Calculated properties

We ran RPBE on Zn on Al's site in NiAl in Pm-3m (remark: not checked against measurements) and found that its formation energy relative to the most stable Zn site in the extreme Ni-rich limit, where a native defect has zero formation energy is 0.00 eV, its formation energy relative to the most stable Zn site in the extreme Al-rich limit, where a native defect has zero formation energy is 0.17 eV and its defect formation energy relative to the lowest-energy Zn site, with chemical potentials halfway between their extremes is 0.00 eV.
We ran rev-vdW-DF2 on an ordered monolayer of the thiol C10H5F17S (R-SH → RS* + ½ H2, R = 1H,1H,2H,2H-perfluorodecyl) on bare Cu(111) (2.6 molecules per nm², 1 per cell) (remark: this kind of calculation missed its lab check; without the metal adatoms that real thiolates bind; such tilts were far too large) and found that its polar angle of the tail axis measured from the substrate normal is 39 °.
When the Σ75 (7-51)[11-2] symmetric tilt grain boundary in CsCl-type RuAl is calculated with r2SCAN (remark: not checked against measurements), the grain boundary energy is 1.726 J m⁻² and the excess volume per unit area is 0.32 Å.
When F_O in low-density a-InGaZnO4 (5.24 g/cm³) (at an O site originally bonded to Ga at 1.83 Å, Zn at 1.98 Å, In at 2.05 Å) is calculated with DD-PBE0 (remark: a learned potential made the glass; not checked against measurements; one site in one model; includes a lasting rearrangement of the glass), the trap depth Ec − Et (+1/-1) is 0.30 eV.
When HfO2, polar orthorhombic Pca21 structure, O sublattice 1.56% vacant with no charge compensation ((001) film at -2% biaxial strain, Hf32O63 cell, single domain, axis 1 the long one and 3 along the polarization as counted from fluorite) is calculated with r2SCAN+rVV10 (remark: not checked against measurements), the elastic constant C11 is 477 GPa, the elastic constant C22 is 421 GPa, the elastic constant C33 is 428 GPa, the elastic constant C23 is 152 GPa, the elastic constant C13 is 147 GPa and the elastic constant C12 is 208 GPa.
We ran r2SCAN on substitutional B on the N site (B_N) in sinoite (disilicon dinitride oxide) and found that its net atomic charge of B from Bader analysis, defect charge state -2 is -2.98 e.
When the Na-B pair (Na_i–B_Si) in silicon (in its lowest form at each charge) is calculated with r2SCAN, the relaxation volume ΔV_rel of the 0 charge state is -1.8 Å3, the slope of the defect formation energy versus biaxial strain in the (001) plane (tensile positive) for charge state 0 is 14 meV/%, the strain sensitivity of the defect formation energy under [110] uniaxial tensile stress, signed minimum over orientations (q = 0) is -1 meV/% and the rate of change of the formation energy with uniaxial-stress tensile strain along [110], q = 0, highest value over orientations is 14 meV/%.
We ran harmonic transition-state theory on RPBE//rev-vdW-DF2 on CHCHCHCHC* dissociation into CHCHCHC* and CH* on Rh(111) and found that its log10 kf(200 °C) in s⁻¹ is 2.3, its log10 kf(300 °C) in s⁻¹ is 4.2, its log10 kf(400 °C) in s⁻¹ is 5.6 and its log10 of the backward rate constant in site⁻¹ s⁻¹ at 300 °C and unit coverages is 4.2.
We ran r2SCAN on HSE06 geometries on a Co interstitial (Co_i) in 4H-silicon carbide (4H polytype, charge +1, spin 1, about C3v symmetry, nucleus: Co with 6 C at 2.12 to 2.29 Å and 6 Si at 2.12 to 2.53 Å, part of the defect and with the most spin) (remark: transition-metal guests' couplings missed their lab check; the orbital term is left out, and may be large; in a test radical the isotropic part was over 25% off the all-electron value) and found that its isotropic hyperfine coupling constant of ⁵⁹Co is -131 MHz and its b(⁵⁹Co) (defined by A∥ = a + 2b) is -3.35 MHz.
When Hf0.5Zr0.5O2:Si (Pca2₁, Si on 6.25% of cation sites) ((111) film at -2% biaxial strain, one quasi-random Hf15Zr15Si2O64 cell, uniform polarization reversal through the tetragonal structure) is calculated with r2SCAN+rVV10 (remark: the tetragonal structure is distorted), the volume per cation site (TS) is 33.18 Å3 and the theoretical band-gap energy (at the transition state) is 4.47 eV.
We ran r2SCAN-D4//ωB97X-D3(BJ) on the gas-phase ion-pair formation e⁻ + RuCp2 → RuCp⁺ + Cp⁻ + e⁻ (remark: not checked against measurements) and found that its thermodynamic energy threshold E_thr at 0 K is 9.91 eV.
We ran r2SCAN+rVV10 on polar orthorhombic (Pca21) ZrO2 with Y on 6.25% of the cation sites and Nb on 6.25% of the cation sites (stress-free, one quasi-random Zr28Y2Nb2O64 cell) and found that its ECN of Y is 6.8, its average bond length of Y is 2.262 Å, its ECN of Zr is 6.7, its average bond length of Zr is 2.146 Å, its ECN of Nb is 6.4 and its average bond length of Nb is 2.042 Å.